compound; symmetry; case; functional; remark; result
SnPt2S2Se4; C2/m; sheet, 1 layer; rVV10; -; CBM depth below vacuum 4.7 eV
Mg3Y3IrPt2 (10-10) surface; P-62m; 6.3 Å thick; HSE; -; WF 3.2 eV
BaMo6Te8; R-3; neutral Va(Mo) center, 30 atoms per supercell; r²SCAN; -; "average outward displacement of the defect's nearest neighbors -0.030 Å; greatest distance moved by any host atom 0.262 Å"
Sr2OsH6; Fm-3m; -; HSE; -; theoretical smallest direct gap 3.731 eV
V5MoFe2; I4/mmm; Cr(Mo) center, substitution level 1/4; HISS; -; DOS near EF (about ±0.4 eV) 0.384 states/eV per atom
Rb2CdZn2O4; C2/m; -; GGA-PBEsol; -; electron effective mass m* 0.31 m0
TiPt2Al (110) surface; P4/mmm; 8.0 Å thick; EAM (force field); -; surface formation energy 1.7 J m⁻²
Si2CSn; Fmm2; -; vdW-DF2; doubtful: it includes the strain energy of another functional's geometry; E_f 0.5 eV per atom
Sc4Zr5 (101) surface; I4/mmm; 8.1 Å thick; GGA-PBEsol; -; WF 3.4 eV
LaNiSb (11-20) surface; P6_3/mmc; 4.4 Å thick; WC; doubtful: it includes the strain energy of another functional's geometry; surface formation energy 1.2 J m⁻²
Ti5FeN6; C2/m; (010) surface, 13.4 Å film; HSE12s; not the ground state; largest local magnetic moment (spin contribution) 3.665 μB
Rb8K4AsP3; Imm2; -; HSE; -; "ρ 2.664 g/cc; average nearest-neighbour interatomic distance 3.451 Å; a-axis length 5.809 Å; cell parameter along the b axis 21.46 Å; unit-cell edge length c 10.08 Å; mean separation ⟨d⟩ between arsenic and its 11 closest neighbors 3.662 Å"
palladium diselenide (PdSe2); Pa-3; Co(Pd) center, 25% Co doping; LDA; -; DOS near EF (about ±0.4 eV) 0.618 states/eV per atom
Zn3S2Se; I-4m2; -; r²SCAN; -; "a-axis length 3.877 Å; unit-cell edge length c 16.43 Å"
Ti3ZnN2; P6_3/mmc; neutral Va(N) center, pure-element reservoirs, 48-atom supercell; SevenNet-l3i5 (machine-learned potential); -; formation energy E_f 3.6 eV
RuZn4; I4/m; (110) surface, 17.7 Å film; BLYP; -; DOS near EF (about ±0.2 eV) 0.379 states/eV per atom